Calculated properties

SevenNet-0+D3(BJ) (machine-learned potential) predicts that YSc3In4Al4N12 (P3m1) has an incompressibility of 179 GPa. PBE+D3(BJ) gives a neutral Mo vacancy (site 1 of 2) in Nb2Mo2Se5Te3 (Pm) (24-atom cell, from the pure elements) a defect formation energy of 3.69 eV. r2SCAN+rVV10 gives B4Fe3Ni (No. 31) a magnetic moment per atom of 0.51 Bohr magnetons per atom. DFT (LDA) gives a (111)-oriented Sn3Y surface (No. 221) (10.6-Å-thick slab) a mean nearest-neighbour (NN) spacing of 3.109 Å, a slab thickness d between the centres of the outermost atoms of 8.122 Å and a shortest interatomic distance d_min of 3.063 Å. PBE+D3 predicts that a sheet of Bi2SSeTe (R3m) (3 layers) (remark: doubtful) has an EA of 4.65 eV. SevenNet-0 (machine-learned potential) gives Br substituting for O (site 2 of 3) in SrLaAlO4 (I4mm) (1 in 20) a substitutional energy of 3.98 eV. DFT-PBEsol gives ordered NbAs0.5P0.5 (No. 7) a cell volume per atom of 16.3 Å^3/atom. PBE+D3(BJ) predicts that the (001) surface of MgSiO3 (C2/m) (16.7 Å film) has an ionization potential (IP) of 6.14 eV.